{"compound": "monoclinic hafnium oxide", "system": "C_O–Sr_Hf complex, charge state -2, at the O site coordinated by 3 Hf at 2.04–2.14 Å", "method": "DFT-r2SCAN", "remark": "such values missed their lab check", "initial-state O 1s binding-energy shift from the perfect crystal (one atom 3.1 Å from the defect's centre, the lower in value of 2 sorts there) [eV]": -0.74, "initial-state O 1s binding-energy shift from the perfect crystal (one atom 3.1 Å from the defect's centre, the higher in value of 2 sorts there) [eV]": -0.64, "initial-state O 1s binding-energy shift from the perfect crystal (one atom 3.5 Å from the defect's centre) [eV]": -0.55, "initial-state O 1s binding-energy shift from the perfect crystal (one atom 3.9 Å from the defect's centre, the lower in value of 2 sorts there) [eV]": -0.85, "initial-state O 1s binding-energy shift from the perfect crystal (one atom 3.9 Å from the defect's centre, the higher in value of 2 sorts there) [eV]": -0.79}